Relaxed structures from a DFT study of the reaction O-InMe(dmp)* + H2O → O-In(OH)(dmp)* + CH4 (co-reactant's ligand exchange; following O-H* + InMe2(dmp) → O-InMe(dmp)* + CH4; the grafted In is bonded to one O and one OH of the surface; dmp = 3-dimethylaminopropyl) on hydroxylated wurtzite ZnO(0001), with 5.6 bridging OH per nm²

They can include metastable forms and reference structures, such as a clean host or a free molecule. Learned potentials proposed many of the starting structures, and made any amorphous part.

A slab (C5H24InNO55Zn48), relaxed in r2SCAN+rVV10 with the first 54 atoms held:
134
Lattice="11.174 0 0 -5.587 9.677 0 0 0 30" pbc="T T F"
H 0.863 1.576 6
H 6.45 1.576 6
H 0.863 4.802 6
H 6.45 4.802 6
H 0.863 8.027 6
H 6.45 8.027 6
O 0.86 1.577 6.964
O 6.447 1.577 6.964
O 3.672 3.197 6.997
O 9.259 3.197 6.997
O 0.86 4.803 6.964
O 6.447 4.803 6.964
O -1.915 6.423 6.997
O 3.672 6.423 6.997
O 0.86 8.028 6.964
O 6.447 8.029 6.964
O -1.915 9.648 6.997
O 3.672 9.648 6.997
Zn 4.475 1.585 7.592
Zn 10.062 1.585 7.592
Zn 1.898 3.19 7.626
Zn 7.486 3.19 7.626
Zn -1.112 4.81 7.592
Zn 4.475 4.81 7.592
Zn -3.688 6.416 7.626
Zn 1.898 6.416 7.626
Zn -1.112 8.036 7.592
Zn 4.475 8.036 7.592
Zn -3.688 9.642 7.626
Zn 1.898 9.642 7.626
O 4.606 1.587 9.586
O 10.193 1.587 9.586
O 1.752 3.179 9.559
O 7.339 3.179 9.559
O -0.981 4.812 9.586
O 4.606 4.812 9.586
O 1.752 6.405 9.559
O 7.339 6.405 9.559
O -0.981 8.038 9.586
O 4.606 8.038 9.586
O -3.836 9.63 9.559
O 1.752 9.63 9.559
Zn 3.638 3.2 10.166
Zn 9.225 3.2 10.166
Zn -1.949 6.425 10.166
Zn 3.638 6.425 10.166
Zn -1.949 9.651 10.166
Zn 3.638 9.651 10.166
Zn 0.864 1.565 10.272
Zn 6.451 1.565 10.272
Zn 0.864 4.791 10.272
Zn 6.451 4.79 10.272
Zn 0.864 8.016 10.272
Zn 6.451 8.016 10.272
O 9.243 0.004 12.116
O 3.602 3.164 12.143
O 9.165 3.215 12.14
O 3.566 6.402 12.139
O -2.005 6.455 12.124
O -1.972 9.637 12.122
O 0.881 1.574 12.233
O 6.459 1.61 12.215
O 6.459 4.773 12.229
O 0.89 8.027 12.238
O 6.442 7.984 12.202
O 0.89 4.788 12.251
Zn 10.146 1.633 12.735
Zn -1.047 4.837 12.675
Zn 4.554 4.793 12.704
Zn 4.54 8.021 12.684
Zn 7.408 0.005 12.833
Zn 4.57 1.555 12.759
Zn -1.026 8.038 12.759
Zn -3.799 9.59 12.841
Zn 1.807 3.168 12.935
Zn 7.357 6.387 12.931
Zn 7.368 3.184 13.012
Zn 1.77 6.415 12.962
O 4.474 4.773 14.636
O -1.052 4.954 14.594
O 4.468 8.018 14.607
O 4.553 1.491 14.695
O -0.987 1.746 14.693
O -0.996 8.058 14.696
O 7.548 0.094 14.764
O -3.839 9.51 14.796
O 7.31 6.376 14.903
O 1.81 3.113 14.994
O 7.405 3.197 15.011
O 1.731 6.421 15.04
Zn 9.395 0.045 15.287
Zn 3.686 6.402 15.345
Zn 0.806 1.428 15.363
Zn 3.754 3.123 15.371
Zn -1.86 3.355 15.394
Zn 0.711 4.737 15.427
Zn -1.971 6.501 15.359
Zn 0.87 8.22 15.397
Zn -1.949 9.616 15.411
Zn 6.223 7.957 15.524
Zn 6.24 4.769 15.591
Zn 6.319 1.488 15.681
O 5.299 3.151 16.733
O 5.256 6.399 16.699
O 5.383 9.655 16.676
O 0.377 9.478 16.819
O -0.509 3.966 16.886
O -1.482 6.678 17.282
O -2.434 9.596 17.388
H -0.159 3.328 17.513
H -1.107 5.822 17.547
H -3.344 9.301 17.516
H 4.982 9.598 17.558
H 5.154 3.129 17.682
H 5.174 6.447 17.655
H 8.717 1.946 18.088
In -0.804 8.506 18.16
H 7.13 0.414 18.729
H -0.817 1.866 18.758
C 9.303 1.682 18.972
H 2.064 7.674 19.007
N 9.114 0.275 19.292
C 7.697 0.054 19.593
H 8.999 2.348 19.799
C 1.717 8.284 19.85
C 0.203 8.135 20.048
H 11.011 0.139 20.16
H -0.055 7.119 20.352
C 4.387 9.58 20.406
H 7.404 0.664 20.473
H 4.32 8.51 20.598
H 2.23 7.907 20.743
H -0.152 8.808 20.832
H 9.71 0.441 21.335

A slab (C5H24InNO55Zn48), relaxed in r2SCAN+rVV10 with the first 54 atoms held:
134
Lattice="11.174 0 0 -5.587 9.677 0 0 0 30" pbc="T T F"
H 0.863 1.576 6
H 6.45 1.576 6
H 0.863 4.802 6
H 6.45 4.802 6
H 0.863 8.027 6
H 6.45 8.027 6
O 0.86 1.577 6.964
O 6.447 1.577 6.964
O 3.672 3.197 6.997
O 9.259 3.197 6.997
O 0.86 4.803 6.964
O 6.447 4.803 6.964
O -1.915 6.423 6.997
O 3.672 6.423 6.997
O 0.86 8.028 6.964
O 6.447 8.029 6.964
O -1.915 9.648 6.997
O 3.672 9.648 6.997
Zn 4.475 1.585 7.592
Zn 10.062 1.585 7.592
Zn 1.898 3.19 7.626
Zn 7.486 3.19 7.626
Zn -1.112 4.81 7.592
Zn 4.475 4.81 7.592
Zn -3.688 6.416 7.626
Zn 1.898 6.416 7.626
Zn -1.112 8.036 7.592
Zn 4.475 8.036 7.592
Zn -3.688 9.642 7.626
Zn 1.898 9.642 7.626
O 4.606 1.587 9.586
O 10.193 1.587 9.586
O 1.752 3.179 9.559
O 7.339 3.179 9.559
O -0.981 4.812 9.586
O 4.606 4.812 9.586
O 1.752 6.405 9.559
O 7.339 6.405 9.559
O -0.981 8.038 9.586
O 4.606 8.038 9.586
O -3.836 9.63 9.559
O 1.752 9.63 9.559
Zn 3.638 3.2 10.166
Zn 9.225 3.2 10.166
Zn -1.949 6.425 10.166
Zn 3.638 6.425 10.166
Zn -1.949 9.651 10.166
Zn 3.638 9.651 10.166
Zn 0.864 1.565 10.272
Zn 6.451 1.565 10.272
Zn 0.864 4.791 10.272
Zn 6.451 4.79 10.272
Zn 0.864 8.016 10.272
Zn 6.451 8.016 10.272
O 3.636 0.004 12.122
O 3.633 3.185 12.126
O 9.224 3.191 12.14
O -2.01 6.444 12.142
O 3.553 6.386 12.132
O 3.659 9.639 12.142
O 0.876 1.58 12.235
O 6.444 1.587 12.225
O 0.865 4.805 12.207
O 6.493 4.769 12.234
O 6.422 7.973 12.228
O 0.863 8.076 12.217
Zn -1.034 4.834 12.736
Zn 4.574 4.8 12.711
Zn 4.514 7.976 12.749
Zn -1.042 8.054 12.748
Zn 4.561 1.599 12.846
Zn 10.144 1.588 12.77
Zn -3.777 9.591 12.782
Zn 7.412 0.004 12.884
Zn 7.416 3.144 12.934
Zn 1.826 3.221 12.862
Zn 1.718 6.438 12.894
Zn 7.362 6.385 12.948
O 4.615 4.827 14.639
O -1.007 4.923 14.653
O 4.434 7.832 14.701
O -1.101 8.092 14.676
O -3.821 9.546 14.745
O 7.564 0.075 14.828
O 4.505 1.643 14.79
O 10.217 1.598 14.761
O 1.827 3.184 14.842
O 7.54 3.097 14.909
O 1.574 6.515 14.866
O 7.278 6.37 14.996
Zn 0.922 1.535 15.095
Zn 3.471 6.259 15.319
Zn -1.748 3.286 15.419
Zn 6.403 4.613 15.384
Zn -1.933 6.475 15.363
Zn 6.279 8.017 15.403
Zn 0.781 8.234 15.381
Zn 3.83 9.587 15.382
Zn 3.664 0.017 15.462
Zn 3.73 3.314 15.575
Zn 0.826 4.771 15.603
Zn 6.324 1.504 15.674
O 5.562 3.251 16.739
O 2.79 4.902 16.71
O 5.386 9.237 16.773
O 0.182 9.49 16.766
O -0.49 3.905 16.929
O -1.495 6.666 17.29
O -2.579 9.596 17.386
H -3.505 9.331 17.464
H -0.143 3.302 17.592
H -1.12 5.82 17.583
H 4.94 8.912 17.567
H 8.483 1.602 17.714
H 5.57 3.323 17.697
H 2.9 5.005 17.659
H 10.19 1.477 18.166
In -0.948 8.529 18.174
C 9.17 1.435 18.55
H 6.93 0.349 18.691
N 8.928 0.12 19.123
H 1.837 7.603 19.194
H 9.02 2.252 19.278
C 7.533 0.029 19.547
H 5.291 9.671 19.869
C 1.492 8.312 19.956
C -0.03 8.24 20.117
C 4.264 9.56 20.223
H 7.337 0.735 20.379
H -0.345 7.264 20.489
H 4.142 8.549 20.61
H -0.384 8.991 20.828
H 1.972 8.018 20.897
H 9.696 0.595 21.055
